Computed values

1. trigonal elemental selenium: DFT-LDA me* 0.08 m0
2. Hf3ZrO8 [I-42m], -1.2% biaxial strain in the (100) plane: DFT (PBE) me* 0.85 m0
3. monoclinic ordered YSc1.5Ga0.5N3 [No. 8]: DFT (PBE) me* 0.27 m0
4. trigonal ZnCd2S2Se [No. 156], (0001) in-plane biaxial strain of +0.75%: DFT-LDA me* 0.08 m0
5. rhombohedral cadmium hexafluorozirconate [No. 166]: DFT (PBEsol) me* 0.53 m0
6. rhombohedral KO3Br [No. 160], (0001) in-plane biaxial strain of -2%: DFT (PBE) me* 0.92 m0
7. monoclinic titanium platinum sulfide TiPtS4 [No. 12]: r2SCAN+rVV10 me* 0.44 m0
8. ScFeCl6, sheet, +2% biaxial strain in its plane: DFT (PBEsol) (remark: doubtful) me* 4.24 m0
9. hexagonal ordered Ge1.5Si1.5N4 [No. 174]: DFT (PBEsol) me* 0.37 m0
10. monoclinic ordered Na0.75Li0.25NbO3 [No. 5], +1.5% biaxial (001) strain at constant perpendicular cell length: DFT (r2SCAN) me* 3.57 m0
11. monoclinic magnesium cadmium zinc oxide MgCdZn4O6 [No. 8], -1.6% uniaxial deformation along [010]: mBJ me* 0.36 m0
12. tetragonal Sn2Pb3Se2Te3 [No. 107], -1.5% uniaxial deformation along [110]: DFT (r2SCAN) me* 0.20 m0
13. monoclinic Cd3SSeTe [No. 9]: DFT (PBE) me* 0.07 m0
14. Tl3PBr6 [Fm-3m]: DFT (PBE) me* 0.14 m0
15. hexagonal B2NP [No. 187], P = 3 GPa: PBE+D3(BJ) me* 0.09 m0
16. rhombohedral ordered In0.8Ga0.2P [No. 160]: DFT-LDA (remark: doubtful: the gap is so narrow that the bands may be inverted) me* 0.04 m0
17. monoclinic lead zirconium titanium oxide Pb3ZrTi2O9 [No. 8], +1% biaxial (001) strain at constant perpendicular cell length: WC (remark: doubtful) me* 0.90 m0
18. cubic double perovskite lead scandium tantalum oxide: DFT (r2SCAN) me* 0.29 m0
19. orthorhombic SnGe2O6 [No. 21], P = 8 GPa: DFT (PBE) me* 0.29 m0
20. rhombohedral ordered MgSn0.5Ge0.5O3 [No. 146]: DFT (PBE) me* 0.32 m0
21. orthorhombic yttrium aluminum nitride YAl4N5 [No. 71]: DFT (PBE) me* 0.47 m0
22. CsH2SbO4 [P21], -2.25% biaxial strain in the (001) plane, other dimensions held: PBE+D3 me* 0.61 m0
23. cubic rubidium nickel trifluoride [No. 221]: DFT (PBEsol) me* 2.24 m0
24. InScN2 [Cm]: DFT (PBE) me* 0.26 m0